An In atom (bonded to 6 O at 2.13 to 2.49 Å) in amorphous indium-gallium oxide (3:1 In:Ga) (defect-free, quenched sample 6) was studied in HSE06 on r²SCAN geometries (remark: such values missed their lab check, which had only other elements; a learned potential made the glass), where its ¹¹⁵In quadrupolar coupling constant C_Q equals 253 MHz.
Within LAK on r²SCAN geometries, an In atom (with a share of the trapped electrons; neighbours O at 2.23, 2.23 and 2.33 Å; nearest metal Zn at 2.84 Å; 2.91 Å from the defect) at interstitial H (charge -1; as a hydroxyl; nearest metals Ga at 2.3 Å, Ga at 2.4 Å, In at 2.8 Å, In at 2.8 Å and Zn at 2.9 Å) in a-InGaZnO (In:Ga:Zn = 1:1:2) (remark: such values missed their lab check, which had only other elements; a learned potential made the glass; it may ionize in a larger cell; metals trap two of the electrons, and in HSE06 such forms are almost never as stable as charge +1; includes a lasting rearrangement of the glass; the sign means little, as η is near 1) is found to have a ¹¹⁵In quadrupolar coupling constant C_Q of -208 MHz and an asymmetry parameter η of the electric field gradient tensor of 0.91.
An In atom (bonded to 5 O; 2.58 Å from the defect) at interstitial H (charge -1; as a hydroxyl; nearest metals In at 2.4 Å, Ga at 2.5 Å, In at 2.5 Å, In at 2.6 Å and Zn at 2.7 Å) in a-InGaZnO (In:Ga:Zn = 4:1:1) was studied in HSE06 on r²SCAN geometries (remark: such values missed their lab check, which had only other elements; a learned potential made the glass; it may ionize in a larger cell; metals trap two of the electrons, and in HSE06 such forms are almost never as stable as charge +1; includes a lasting rearrangement of the glass), where its ¹¹⁵In quadrupolar coupling constant C_Q equals -200 MHz.
An In atom (bonded to 6 O; 3.46 Å from the defect) at interstitial H (charge -1; as H on metal; nearest metals Zn at 1.6 Å, Zn at 1.7 Å, Zn at 2.0 Å, Zn at 2.6 Å and Zn at 3.4 Å) in amorphous indium-zinc oxide (1:3 In:Zn) was studied in HSE06 on r²SCAN geometries (remark: such values missed their lab check, which had only other elements; a learned potential made the glass; usually not the lowest form at this charge; the sign means little, as η is near 1), where its ¹¹⁵In quadrupolar coupling constant C_Q equals 244 MHz.
An In atom (bonded to 5 O; to 6 O without the defect; 2.64 Å from the defect) at an O vacancy holding one H (charge +1; as H on metal; the missing O was bonded to 3 In and 1 Ga; nearest metals Ga at 1.9 Å, In at 2.3 Å, In at 2.6 Å, In at 2.7 Å and Ga at 3.6 Å) in amorphous indium-gallium oxide (1:1 In:Ga) was studied in LAK on r²SCAN geometries (remark: such values missed their lab check, which had only other elements; a learned potential made the glass), where its ¹¹⁵In quadrupolar coupling constant C_Q equals 196 MHz.
Within HSE06 on r²SCAN geometries, an In atom (bonded to 6 O; 2.57 Å from the defect) at interstitial H (charge +1; as a hydroxyl; nearest metals In at 2.6 Å, In at 2.6 Å, In at 2.6 Å, Ga at 2.7 Å and In at 2.8 Å) in amorphous In-Ga-Zn oxide (In:Ga:Zn = 3:1:1) (remark: such values missed their lab check, which had only other elements; a learned potential made the glass; includes a lasting rearrangement of the glass) is found to have a ¹¹⁵In quadrupolar coupling constant C_Q of 254 MHz.
An In atom (bonded to 5 O; 3.91 Å from the defect) at an O vacancy (charge +2; the missing O was bonded to 4 In; nearest metals In at 2.1 Å, In at 2.2 Å, In at 2.5 Å, In at 2.7 Å and In at 3.0 Å) in a-InGaZnO (In:Ga:Zn = 10:1:1) was studied in r2SCAN meta-GGA (remark: such values missed their lab check, which had only other elements; a learned potential made the glass; includes a lasting rearrangement of the glass), where its ¹¹⁵In quadrupolar coupling constant C_Q equals -193 MHz and its asymmetry parameter η of the electric field gradient tensor equals 0.56.
An In atom (bonded to 6 O at 2.10 to 2.41 Å) in a-InGaZnO (In:Ga:Zn = 3:2:1) (defect-free, quenched sample 3) was studied in r2SCAN meta-GGA (remark: such values missed their lab check, which had only other elements; a learned potential made the glass), where its ¹¹⁵In quadrupolar coupling constant C_Q equals -134 MHz and its asymmetry parameter η of the electric field gradient tensor equals 0.75.
Within r2SCAN meta-GGA, an In atom (bonded to 5 O; to 6 O without the defect; 2.99 Å from the defect) at an O vacancy (charge +2; the missing O was bonded to 2 In and 1 Zn; nearest metals In at 2.1 Å, Zn at 2.4 Å, In at 3.0 Å, Zn at 3.0 Å and In at 3.2 Å) in amorphous indium-zinc oxide (2:1 In:Zn) (remark: such values missed their lab check, which had only other elements; a learned potential made the glass; includes a lasting rearrangement of the glass) is found to have a ¹¹⁵In quadrupolar coupling constant C_Q of -168 MHz and an asymmetry parameter η of the electric field gradient tensor of 0.68.
Within HSE06 on r²SCAN geometries, an In atom (neighbours O at 2.06, 2.13, 2.27 and 2.30 Å; H at 1.82 Å; nearest metal Zn at 3.29 Å; 1.82 Å from the defect) at an O vacancy holding one H (charge -1; as H on metal; the missing O was bonded to 4 In; nearest metals In at 2.0 Å, In at 2.2 Å, In at 2.3 Å, In at 2.4 Å and Zn at 3.3 Å) in amorphous indium-zinc oxide (5:1 In:Zn) (remark: such values missed their lab check, which had only other elements; a learned potential made the glass; it may ionize in a larger cell; metals trap two of the electrons, and in HSE06 such forms are almost never as stable as charge +1) is found to have a ¹¹⁵In quadrupolar coupling constant C_Q of -334 MHz and an asymmetry parameter η of the electric field gradient tensor of 0.28.
Within HSE06 on r²SCAN geometries, an In atom (bonded to 5 O; 3.97 Å from the defect) at an O vacancy (charge +2; the missing O was bonded to 3 In and 1 Ga; nearest metals In at 2.4 Å, Ga at 2.5 Å, In at 2.5 Å, In at 2.6 Å and Ga at 3.3 Å) in amorphous In-Ga oxide (In:Ga = 2:1) (remark: such values missed their lab check, which had only other elements; a learned potential made the glass; includes a lasting rearrangement of the glass) is found to have a ¹¹⁵In quadrupolar coupling constant C_Q of -296 MHz.
Within r2SCAN meta-GGA, an In atom (bonded to 6 O; to 5 O without the defect; 2.74 Å from the defect) at interstitial H (charge -1; as a hydroxyl; nearest metals Ga at 2.5 Å, Ga at 2.7 Å, In at 2.7 Å, In at 2.7 Å and Zn at 2.8 Å) in amorphous In-Ga-Zn oxide (In:Ga:Zn = 1:4:1) (remark: such values missed their lab check, which had only other elements; a learned potential made the glass; metals trap two of the electrons, and in HSE06 such forms are almost never as stable as charge +1; includes a lasting rearrangement of the glass; the sign means little, as η is near 1) is found to have a ¹¹⁵In quadrupolar coupling constant C_Q of -139 MHz and an asymmetry parameter η of the electric field gradient tensor of 0.96.